In5N2PAs2 [R3m]
functional: PET-OMAD-S (machine-learned potential)
polycrystalline shear modulus in the Voigt-Reuss-Hill approximation: 25.59 GPa
Young's modulus E in the Hill approximation: 68.64 GPa
elastic tensor component C11: 105.9 GPa
elastic tensor component C12: 52.64 GPa
elastic tensor component C13: 47.89 GPa
elastic tensor component C33: 142.7 GPa

ZrGa2 [P6/mmm]
functional: HISS
calculated bandgap: 0.00 eV

La2Ti2O7 [C2/m]
functional: G0W0+BSE
remark: doubtful
binding energy of the lowest zero-momentum exciton: 1.154 eV
optical gap (lowest bright exciton): 5.065 eV
refractive index at 589 nm including excitonic effects: 2.028

Pb5Se7 [C2/m]
functional: PBEsol
remark: doubtful
cell length a: 12.48 Å
lattice parameter c: 13.33 Å

Sr2AsI [R-3m]
functional: PBEsol
average volume per atom: 34.6 Å3/atom

MgAl2GeN4 [Pm]
functional: HSE06
calculated Eg (direct): 3.686 eV

CuAl3P2S2 [P-4m2]
functional: PET-OMat-S (machine-learned potential)
bulk modulus K: 81 GPa

molybdenum dinitride [P6_3/mmc]
functional: DD-RSH-CAM
calculated bandgap: 1.41 eV